DFT results

HSE06 on r2SCAN geometries predicts that an O atom (bonded to 2 In and 1 Ga; 2.94 Å from the defect) at interstitial H (charge +1; as a hydroxyl; nearest metals Ga at 2.3 Å, Ga at 2.5 Å, In at 3.2 Å, Ga at 3.4 Å and In at 3.5 Å) in amorphous InGaZnO4 cooled from the melt at 270 K/ps (remark: such values missed their lab check; a learned potential made the glass; includes a lasting rearrangement of the glass) has a ¹⁷O NMR quadrupolar coupling parameter C_Q of 5.00 MHz.